Simulation summary

Compound, Space group, Case, Method, Remark, Result
gaseous WCl6⁺, -, "doublet, cation of: tungsten hexachloride", ωB97X-D3(BJ), -, min. W-Cl distance (centre to ligand) 2.190 angstrom; largest W–Cl separation between centre and ligand 2.423 angstrom; smallest chlorine–tungsten–chlorine angle 63 deg; maximum Cl-W-Cl angle 171 deg
sapphire (Al2O3), -, "Cr at the Al position, most stable configuration of each charge state", r2SCAN, the supercell may bias an open shell's anisotropy; not checked against measurements, "minimum principal component of the elastic dipole tensor, charge state -1, Fermi level at the valence band maximum (positive for expansion) 4.9 eV; intermediate principal value of the elastic dipole tensor (positive = expansive) for charge state -1, Fermi level at the VBM 14.3 eV; maximum eigenvalue of the elastic dipole tensor Pij for q = -1 and EF = E_VBM (positive = expansive) 17.9 eV"
"In-Ga-Zn oxide (amorphous, 4:2:3 metal atomic ratio)", -, "In atom (neighbours O at 2.02, 2.06, 2.07 and 2.19 Å; nearest metal In at 3.14 Å; 4.83 Å from the defect) at an O vacancy (charge +1; the missing O was bonded to 1 In, 1 Ga and 1 Zn; nearest metals In at 1.5 Å, Zn at 2.1 Å, Zn at 2.8 Å, Ga at 3.2 Å and Ga at 3.4 Å)", LAK on r2SCAN geometries, a learned potential made the glass; this form is never the stable one in HSE06, integrated s spin density within the atom's PAW sphere 0.004 electrons; l = 1 projected spin population in the atom's PAW augmentation sphere 0.003 electrons; d-projected spin population within the atomic PAW sphere 0.001 electrons
the gas-phase dissociation c-C4HF7 → C4HF6 (SMILES F[C]1C(F)C(F)(F)C1(F)F) + F, -, parent molecule: heptafluorocyclobutane, B2GP-PLYP-D3(BJ)//ωB97X-D3(BJ), not checked against measurements, dissociation energy at 0 K 4.82 eV
gaseous FeI(CO), -, name: carbonyliodoiron, ωB97M-V without VV10//ωB97X-D3(BJ), -, total dipole moment 3.45 D
diamond cubic Si, -, "Zr interstitial, charge +1, spin 3/2, about Td symmetry, nucleus: Si with 4 Si at 2.32 to 2.47 Å and 1 Zr at 2.53 Å, 2.53 Å from the atom with the most spin, mean of 4 alike", DD-PBE0 on HSE06 geometries, -, net spin within the atom's Voronoi cell 0.076 electrons
wurtzite AlN, -, "N on the Al site, charge -2, spin 1, about Cs symmetry, nucleus: N with 1 N at 1.33 Å and 3 Al at 1.92 to 1.93 Å, 1.33 Å from the atom with the most spin", r2SCAN on HSE06 geometries, in a test radical the isotropic part was over 25% off the all-electron value, ¹⁴N isotropic hyperfine coupling constant 4.88 MHz; ¹⁴N dipolar HFCC A_dip (A∥ = A_iso + 2A_dip) -3.85 MHz
protonolysis reaction AlCl3(g) + HI(g) → AlCl2I(g) + HCl(g), -, -, transition-state theory with Eckart tunneling on ωB97M-V//ωB97X-D3(BJ), this method missed its lab check on rates, log10 of the fraction of collisions leading to reaction at 100 °C (high-pressure limit) -4.5; log10 of the fraction of collisions leading to reaction at 200 °C (high-pressure limit) -4.3; log10 of the fraction of collisions leading to reaction at 300 °C (high-pressure limit) -4.2; log10 of the fraction of collisions leading to reaction at 400 °C (high-pressure limit) -4.0
Co(EtCp)2 adsorbed on bare Cu(111), -, "coverage 0.67 per nm², intact", vdW-DF2, the same calculation in r2SCAN+rVV10 missed its lab check, "energy of adsorption, negative when adsorption is favorable -1.09 eV"
amorphous InGaZnO4, -, "Zn atom (bonded to 4 O; 3.09 Å from the defect) at interstitial H (charge +1; as a hydroxyl; nearest metals Ga at 2.4 Å, Zn at 2.6 Å, Ga at 2.6 Å, Ga at 3.1 Å and Zn at 3.1 Å)", LAK on r2SCAN geometries, such values missed their lab check; a learned potential made the glass, ⁶⁷Zn quadrupolar coupling constant C_Q -18.0 MHz
interstitial hydrogen near the interface between amorphous Al2O3 and the underlying amorphous InGaZnO4, -, "within amorphous InGaZnO4, 2.2 Å off interface 2, attached to 1 O in charge state q = +1, to 1 In in charge state q = -1", r2SCAN, one site in one model; one charge is only metastable; the glass itself may hold the carrier; the same calculation in HSE06 missed its lab check, (+1/-1) charge transition level above the VBM of amorphous InGaZnO4 2.47 eV
the aqueous oxidation of the Si-Si bond of SiH2(OH)-Si(SiH3)(GeH3)2 (a cluster model of SiGe) by H2O2, -, "3 further explicit waters, etchant at 1 mol/L, an alternative to the lowest path found, multistep oxidation", LC-ωPBE-D3(BJ)/SMD//B3LYP-D4, this method missed its lab check, activation free energy at 25 °C (largest rise from the reactants or any earlier minimum) 109.8 kJ/mol
rutile-structured TiO2 with 4 gallium substituted for titanium and 2 missing oxygen atoms per 8 formula units, -, "lowest in energy of the arrangements tried, cell shape and volume relaxed, space group P1", r2SCAN+rVV10, not checked against measurements; the rutile cell is probably only metastable, O character of the VBM 0.98; titanium character of the conduction-band-edge states 0.77; gallium character of the conduction-band-edge states 0.13; oxygen character of the conduction-band-edge states 0.09
Ta impurity at the bcc Mo Σ5 (310)[001] symmetric tilt GB, -, "Mo-site substitution, solute areal density 1.27 nm⁻²", r2SCAN, the solute's site lies off the boundary plane, minimum Ta-Mo distance 2.68 angstrom; Bader charge of the Ta solute 0.62 e; dilation normal to the GB plane relative to the clean GB 0.02 angstrom
"shorted KNbO3 FeCAP (P4mm phase, (001) orientation) with SrO-terminated SrRuO3(001) on both sides", -, "single-domain NbO2-terminated slab, 17 cation layers thick, cubic perovskite SrRuO3 constrained to the slab's in-plane lattice, abrupt contacts", RPBE on r2SCAN+rVV10 geometries, "not checked against measurements; carriers spilled into the film in r2SCAN+rVV10, so barriers and fields reflect a pinned band edge, not the interface", out-of-plane electric field in the film (negative when opposite to the polarization) -1.7 MV/cm
ThSi2-type BaGe2, I41/amd, r2SCAN structure, r2SCAN, -, "product of bulk resistivity and electron mean free path for current along a, with constant mean free path 28.2 ×10⁻¹⁶ Ω m²; product of bulk resistivity and electron mean free path for current along c, with constant mean free path 44.3 ×10⁻¹⁶ Ω m²; ρλ product (constant mean free path, from the direction-averaged conductivity) 32.1 ×10⁻¹⁶ Ω m²"
gas-phase reaction SiH3(vinyl) → SiH2 + C2H4, -, -, CCSD(T)//PBE0-D3(BJ), not checked against measurements, single-step enthalpy barrier at 298 K 280.8 kJ/mol
dicobalt hexacarbonyl tert-butylacetylene adsorbed on bare RuAl(110), -, "undissociated, 1.00 molecules/nm²", rev-vdW-DF2, "the same calculation in r2SCAN+rVV10 missed its lab check; at best metastable, as a reacted form is lower in r2SCAN+rVV10", "energy of adsorption, negative when adsorption is favorable -3.69 eV"
gas-phase ion-pair formation e⁻ + ScCl3(SMe2) → ScCl3⁻ + Me2S⁺ + e⁻, -, -, B2GP-PLYP-D3(BJ)//ωB97X-D3(BJ), not checked against measurements, thermochemical threshold Eth(0 K) 8.20 eV
"Pd–Re pair (neutral atoms, isolated)", -, "most stable electronic state found, E = 0 for the dissociated atoms", scalar-relativistic Hartree-Fock, "not checked against measurements; lacks spin-orbit coupling, which matters here", V(r = 1.8 Å) 7.441 eV; V(r = 2 Å) 2.692 eV; V(r = 2.2 Å) 0.665 eV
rutile TiO2, -, "(110) film strained 50% of the way to the lattice of RhO2, space group Cmm2, the ideal rutile cell's axes a ≤ b", LDA, the same calculation in PBEsol on the r2SCAN+rVV10 structure missed its lab check; its symmetry isn't settled, ε∞ along a 7.67; optical dielectric constant along the b axis 7.67; high-frequency dielectric constant along c 8.88
"In-Ga-Zn oxide (amorphous, 1:3:2 metal atomic ratio)", -, "O atom (neighbours Ga at 1.81 Å (which has 4 O), Ga at 1.81 Å (3 O), Zn at 1.97 Å (4 O); 3.06 Å from the defect) at an O vacancy holding one H (charge 0; as H on metal; the missing O was bonded to 2 Ga and 1 Zn; nearest metals Ga at 1.8 Å, Ga at 1.9 Å, Zn at 2.6 Å, Ga at 3.5 Å and Zn at 3.6 Å)", HSE06 on r2SCAN geometries, not checked against measurements; a learned potential made the glass; this form is never the stable one in HSE06, isotropic ¹⁷O hyperfine constant a_iso -73.0 MHz; smallest-magnitude principal value of the ¹⁷O hyperfine tensor -60.0 MHz; principal ¹⁷O HFCC (middle in magnitude) -61.0 MHz; ¹⁷O hyperfine tensor eigenvalue of greatest magnitude -98.0 MHz
bare Mo(110) versus amorphous HfO2 with 6.7 OH per nm², -, "initial uptake of MoCl5 after the inhibitor pyridine (100 Pa; a full layer wherever it stays), precursor at 10 Pa", transition-state theory on r2SCAN+rVV10 (no better than guessing on published processes), "this method missed its lab check on sticking probabilities; first steps on ideal surfaces, not a film's selectivity; one patch of a glass that a learned potential made; the limits are for a further step that takes 1 s or no time; this approach missed its lab check on selectivity; uptake on HfO2 may be too high; uptake on Mo(110) may be too high", lower limit of log10 of the uptake-rate ratio Mo(110)/HfO2 at 550 °C -4.7; upper limit of log10 of the uptake rate on Mo(110) over that on HfO2 at 550 °C 0.0
In-Ga-O in the amorphous phase (In:Ga at. ratio 1:1), -, "O atom (bonded to 2 In and 2 Ga; 3.32 Å from the defect) at interstitial H (charge +1; as a hydroxyl; nearest metals Ga at 2.4 Å, In at 2.7 Å, In at 2.8 Å, Ga at 3.1 Å and Ga at 3.3 Å)", r2SCAN, "not checked against measurements; a learned potential made the glass; without the cell's charged background, about 0.2 eV higher per unit of positive charge; with the core hole its sign may differ", "O 1s BE shift (initial state only) vs. mean O BE of the defect-free film 0.06 eV; ΔEB(O 1s, initial state) with respect to the same site in the defect-free cell -0.04 eV"
"amorphous SiO2 with 4.1 OH per nm², carrying the product of O-H* + Ru(EtCp)(dmpd) → O-Ru(EtCp)* + Hdmpd", -, "reaction Ru(EtCp)* + H2 → RuH(EtCp)* + H* (with that H on an atom that held the fragment), cell footprint 1.45 nm²", rev-vdW-DF2//r2SCAN+rVV10, not checked against measurements; one patch of a glass that a learned potential made; the precursor's own reaction is doubtful; the reference surface isn't in its lowest form; the reference surface relaxed to a lower form; the slab has a lower form, barrier height measured from the adsorbed state 0.86 eV; ETS relative to the separated reactants 0.51 eV
C2HO4⁻(aq), -, "singlet, protonated at carboxyl O; ligand, in any protonation state: oxalate", B3LYP-D4/C-PCM with no outer waters, -, largest harmonic wavenumber 3506 cm⁻¹
gas-phase dissociative electron attachment e⁻ + SnMe(NMe2)3 → SnMe(NMe2)2⁻ + NMe2, -, -, PBE0-D3(BJ)//ωB97X-D3(BJ), not checked against measurements, thermochemical threshold Eth(0 K) 0.50 eV
cyclo[C(C(CH)(CH3))CHCHC(CH2)CHCH]* → cyclo[C(C(C)(CH3))CHCHC(CH2)CHCH]* + H* on Ru(0001), -, -, rev-vdW-DF2, this method missed its lab check, energy barrier for the surface reaction from the adsorbed initial state 0.26 eV
β-Si3N4, P63/m, "interstitial C, net spin 1 μB at charge +1 and 2 μB at charge 0, in a metastable form at charge +1", HISS, such values missed their lab check, "E_rel (q = 0, from the q = +1 geometry) 2.79 eV"
"1H-MoS2 monolayer, free-standing, with two side-by-side S vacancies in the upper S plane and one K atom", -, "adsorption from the upper side, 79 sheet atoms per supercell", HSE06+rVV10 on r2SCAN+rVV10 geometries, -, HOMO energy referenced to vacuum at the atom-bearing face -5.02 eV; lowest unoccupied eigenvalue aligned to the electrostatic vacuum potential on the atom's side -4.05 eV
hydroxyl-covered monoclinic HfO2(-111) with OH densities of 2.3 nm⁻² (terminal) and 2.3 nm⁻² (bridging), -, "O atom (in ClHHfO; bonded to H and Hf, and to Hf of the surface) of the adsorbed product of the step (O)2HfCl2* + H2O → (O)2HfCl(OH)* + HCl (earlier: HfCl4 binds at O-H and loses Cl as HCl, then the grafted group loses Cl as HCl to another O-H), coverage = 0.76/nm2", PBEsol ΔSCF on r2SCAN+rVV10 geometries, not checked against measurements; the product may have lower forms, O 1s core-level shift with respect to O bound to 2 H atoms in gaseous H2O -2.51 eV
SiCl3CH3* → SiCl2CH3* + Cl* step on ruthenium/silicon-terminated CsCl-type RuSi(110), -, -, r2SCAN+rVV10//rev-vdW-DF2, the same calculation in rev-vdW-DF2 missed its lab check; DFT didn't follow the whole path, energy barrier for the surface reaction from the adsorbed initial state 0.76 eV; transition-state energy relative to the gas-phase reactant 0.15 eV